{"formula": "RbCN", "sg": "Imm2", "xc": "r²SCAN+rVV10", "mean atomic volume [Å^3/atom]": 25.5}